First-principles data

1. the gas-phase ion-pair formation e⁻ + CrO2Cl → CrO2⁺ + Cl⁻ + e⁻: r2SCAN-D4//ωB97X-D3(BJ) (remark: not checked against measurements; the double hybrid and the other functionals disagree) thermochemical reaction threshold ΔE(0 K) 10.01 eV
2. regular O atom near the interface of amorphous Al2O3 on β-Ga2O3(-201), 5.0 Å into the amorphous Al2O3 from interface 1, total charge +1, reaction: O-H → H on another O, sought towards the channel's middle: r²SCAN (remark: one path at one site in one model; not checked against measurements) forward reaction barrier 1.02 eV
3. single-silanol-terminated (101) surface of α-cristobalite SiO₂ with a hydroxyl density of 4.9 nm⁻², etch step (*O)3Si(CF3) + H2O(g) → (*O)2Si(CF3)(OH) + *OH (H2O breaking the Si-O back bond), 1.63 nm² cell: transition-state theory on HSE06-D3(BJ)//r2SCAN+rVV10 with a CCSD(T) cluster correction (remark: r2SCAN+rVV10 missed its lab check on barriers; a higher saddle may lie on the way) log10 of the elementary-step rate per free surface site in s⁻¹ from the gas at p = 1 Torr and T = 25 °C -16.9, log10 of the elementary-step rate per free surface site in s⁻¹ from the gas at p = 1 Torr and T = 250 °C -8.9, log10 of the elementary-step rate per free surface site in s⁻¹ from the gas at p = 1 Torr and T = 600 °C -4.5, log10 of the rate constant in s⁻¹ for reaction from the adsorbed state at 25 °C -13.8, log10 of the rate constant in s⁻¹ for reaction from the adsorbed state at 250 °C -2.6, log10 of the rate constant in s⁻¹ for reaction from the adsorbed state at 600 °C 3.3
4. atomic H adsorbed on Si(100)-(2×1), with one OH and one H on each dimer, and every OH on the same side of the row, coverage 0.85 per nm²: HSE06-D3//r2SCAN+rVV10 (remark: not checked against measurements; a bond of the surface opens) E_slab+ads − E_slab − E_ads,free -1.22 eV, adsorption energy relative to ½ H₂ 1.05 eV
5. ZrB2 (P6/mmm), Ru on Zr's site, rich limits set by the pure elements or spontaneous vacancies, ignoring other compounds: r²SCAN (remark: not checked against measurements; may not be converged with the cell's size) dissolution energy of Ru from bulk Ru (Zr-rich) 4.62 eV, dissolution energy of Ru from bulk Ru (B-rich) 1.42 eV
6. the aqueous equilibrium [Au(SO3)(H2O)]⁻ + SO3²⁻ ⇌ [Au(SO3)2]³⁻ + H2O, ligand, in any protonation state: sulfite: r2SCAN-D4/SMD//B3LYP-D4 with 12 explicit outer waters (remark: the same calculation in ωB97M-V/SMD missed its lab check; the method's mean absolute error on like measurements is 1.9 log units) log stability constant (log₁₀ K) at 25 °C 8.6
7. Pt (Fm-3m), extrinsic SF on (111): RPBE on r2SCAN geometries (remark: not checked against measurements) fault energy per unit area 281 mJ/m²
8. isolated neutral Mn–Lu atom pair, lowest electronic state found, relative to the separate atoms: scalar-relativistic MP2 (remark: not checked against measurements; less sure, as one determinant describes the pair poorly; far from CCSD(T), as second order isn't enough) pair potential V(r) at r = 1.6 Å 3.384 eV, pair potential V(r) at r = 1.8 Å 0.891 eV
9. the reaction Al(C2H5)* + H* → Al* + C2H6* on NiAl(110): non-spin-polarized r2SCAN+rVV10//rev-vdW-DF2 in VASP (remark: the same calculation in rev-vdW-DF2 missed its lab check; these minima needn't be the lowest) Ea,fwd (from the adjacent pre-TS minimum) 1.690 eV, Ea,rev from the local minimum directly following the TS 0.988 eV
10. Ga₂O₃ (amorphous), Ga atom (bonded to 5 O at 1.81 to 2.04 Å), defect-free, quenched sample 2: LAK on r2SCAN geometries (remark: such values missed their lab check; a learned potential made the glass) nuclear quadrupole coupling constant C_Q of ⁷¹Ga -27.3 MHz
11. InF₃(01-12) slab, reaction InCl* + 2 F* → In vacancy + InF2Cl(g) at a top In atom (originally bonded to 6 F), 1.17 nm² cell: rev-vdW-DF2//r2SCAN+rVV10 (remark: not checked against measurements) E_des(etch product) 4.02 eV
12. gas-phase reaction BMe2(OMe) → BHMe2 + HCHO: transition-state theory on ωB97M-V//PBE0-D3(BJ) (remark: not checked against measurements) log10(k∞/s⁻¹) at 200 °C -14.6, log10(k∞/s⁻¹) at 300 °C -9.7, log10(k∞/s⁻¹) at 400 °C -6.3
13. gaseous GaH(NH2)2, name: diamidohydridogallium: PBE0-D3(BJ)//ωB97X-D3(BJ) (remark: not checked against measurements) IE_ad 8.75 eV
14. ZnInGaO4 (R3m), Ti on In's site, ordered model, charge +1, no free-carrier scattering, 1e20 defects/cm³: r2SCAN + T-matrix and Boltzmann transport (remark: this method missed its lab check on dopants that give free carriers; the defect's scattering is probably a little low; the change in the bonds probably reaches beyond the atoms calculated; the real, disordered material conducts heat much less well) lattice thermal conductivity perpendicular to the c axis at 300 K 24.1 W m⁻¹ K⁻¹, c-axis lattice thermal conductivity κL at 300 K 18.3 W m⁻¹ K⁻¹
15. amorphous multicomponent oxide with In, Ga and Zn cations in a mole ratio of 2:1:3, O atom (bonded to 1 In and 3 Zn; 3.40 Å from the defect) at interstitial H (charge -1; as a hydroxyl; nearest metals Zn at 2.5 Å, Zn at 2.5 Å, Zn at 2.6 Å, In at 2.7 Å and In at 2.7 Å): HSE06 on r2SCAN geometries (remark: such values missed their lab check; a learned potential made the glass; metals trap two of the electrons, and in HSE06 such forms are almost never as stable as charge +1; includes a lasting rearrangement of the glass; the sign means little, as η is near 1) ¹⁷O quadrupolar coupling constant C_Q -2.98 MHz
16. gas-phase electron-impact dissociative ionization RuI₂(CO)₄ + e⁻ → I⁺ + RuI(CO)₄ + 2e⁻: PBE0-D3(BJ)//ωB97X-D3(BJ) (remark: not checked against measurements; includes a large, rough spin-orbit shift) thermochemical reaction threshold ΔE(0 K) 12.51 eV
17. Al substituting for Ga near the a-Al₂O₃/a-InGaZnO₄ interface, 2.2 Å into the amorphous InGaZnO4 from interface 1: HISS (remark: one site in one model; shallow levels aren't counted; includes a wider rearrangement of the stack) equilibrium trap charge state with EF at Ev of a-InGaZnO₄ 2 e, charge state of lowest formation energy at the conduction band minimum of amorphous InGaZnO₄ 0.00 e
18. single Al adatom on the fcc Al (311) surface, in a larger cell of 132 sites, ideal cut: GGA-PBEsol (remark: the same calculation in r2SCAN missed its lab check; no saddle was resolved above the path's highest minimum; the saddle point is unconfirmed) migration energy along [0-11] 0.27 eV
19. gaseous In(CF3)2, name: bis(trifluoromethyl)indium: binary-encounter-Bethe (BEB) theory on Hartree-Fock orbitals with an ωB97M-V threshold (remark: not checked against measurements) total electron ionization cross section at 10 eV 0.117 Å², total electron ionization cross section at 12 eV 0.329 Å², total electron ionization cross section at 15 eV 0.755 Å², total electron ionization cross section at 20 eV 1.78 Å², total electron ionization cross section at 30 eV 4.94 Å², total electron ionization cross section at 50 eV 9.04 Å²
20. F⁻-induced Si–Si bond scission in the silicon model cluster Si(OH)F₂–SiH₃ in water, 3 further explicit waters, etchant at 1 mol/L, an alternative to the lowest path found, associative path: DLPNO-CCSD(T)/CBS//B3LYP-D4 plus ωB97M-V/SMD solvation (remark: this method missed its lab check) maximum Gibbs energy rise from the reactants or any minimum to a later transition state at 25 °C 72.6 kJ/mol
21. Hf₂PbC (P6₃/mmc): r²SCAN (remark: not checked against measurements) open-sheet share of the Fermi surface area 95 %, fraction of the total Fermi surface area in closed electron pockets 4 %
22. Be-substituted rocksalt MgO (4 Be_Mg per 16-f.u. cell), one quasi-random cell, (001) film at -1% biaxial strain, space group P1, pseudocubic axes a ≤ b, single domain at 0 K and fixed strain: GGA-PBEsol (remark: not checked against measurements; r2SCAN+rVV10 missed a lab check of how strain shifts anatase's soft mode; r2SCAN+rVV10 misses the rise in permittivity seen in real (Be,Mg)O films) induced out-of-plane polarisation at a field of 1 MV/cm, in the softer sense 0.93 μC/cm2, capacitive energy density at 1 MV/cm (E ⊥ film plane, softer bias direction) 0.47 J/cm³
23. β-Si₃N₄, substitutional C on the Si site, in its lowest form at each charge: HSE (remark: not checked against measurements) transition level (0/2−) above Ev 4.27 eV, pressure coefficient of the energy separation from the VBM up to the (0/-2) level 30 meV/GPa, pressure coefficient of EC − ε(0/-2) -16 meV/GPa
24. the gas-phase dissociative ionization e⁻ + AsCl2Br → AsClBr + Cl⁺ + 2 e⁻: ωB97M-V//ωB97X-D3(BJ) (remark: not checked against measurements) thermochemical reaction threshold ΔE(0 K) 16.10 eV